Calculated properties

Formula	Symmetry	System	Theory	Remark	Magnetic moment [μB per atom]
Cl6Cr2In	P-31m, trigonal	-	DFT-r2SCAN	-	0.78
InNi5	Cmmm, orthorhombic	-	DFT-HSE06	-	0.53
Co3Ti	P6_3/mmc, hexagonal	-	DFT-r2SCAN	doubtful	0.72
Mn5Si	P4/mmm, tetragonal	(110) slab, d_slab = 5.8 Å	DFT-r2SCAN	-	3.22
As2CaCo4	-	(100) surface slab, slab thickness of about 14 Å, indexed in the ordered cell, As atoms nearest the surface replaced with Bi	vdW-DF-cx	-	0.24
Co2GeNi2Si3	Fmm2, orthorhombic	(110) slab, d_slab = 8.8 Å	HISS	-	0.28
Ni2P3V4	Amm2, orthorhombic	(010) slab, d_slab = 5.2 Å	MS0	doubtful	0.39
FeSn (iron monostannide)	Cmmm, orthorhombic	-	MS-B86bl	-	0.99